Computed values

Hg2SeTe in C2/m, monoclinic, fixed Pb2SeTe cell
functional: DFT-PBEsol
average nearest-neighbour interatomic distance: 2.762 Å
Hg-site bond length averaged over the 6 nearest neighbours: 3.153 Å

AuNaSe in Cmme, orthorhombic
functional: rev-vdW-DF2
m_e*: 0.53 mₑ

fcc Ni
functional: DFT-PBE
unit cell dimension a: 3.519 Å
experiment: a = 3.52 Å

GeO4Si in P6_3mc, hexagonal
functional: DFT-PBE
calculated direct band gap: 4.280 eV

face-centered cubic Al
functional: PBE+D3(BJ)
bulk modulus B_0: 88 GPa
experiment: bulk modulus = 76 GPa (fcc, 298 K, from elastic constants)

18H-CSi in P3m1, trigonal, (11-20) in-plane biaxial strain of +2%, no out-of-plane cell relaxation
functional: Tersoff (force field)
E_strain: 14.37 meV atom⁻¹
mean in-plane stress σ_∥ (positive = tensile): 10.93 GPa

AlGaInN3 in I4mm, tetragonal
functional: SevenNet-l3i5 (machine-learned potential)
elastic constant C44: 75.74 GPa
Voigt-Reuss-Hill Poisson ratio ν_VRH: 0.315
longitudinal wave speed c_L in a polycrystal: 6.604 km s⁻¹
polycrystalline shear wave velocity: 3.433 km s⁻¹
Debye temperature derived from elastic moduli: 509.1 K

GaS, two-dimensional structure, ε_biax = +2.4% in plane
functional: PET-OMat-S (machine-learned potential)
lowest ω_opt(Γ) (< 0 if imaginary): 71.21 cm⁻¹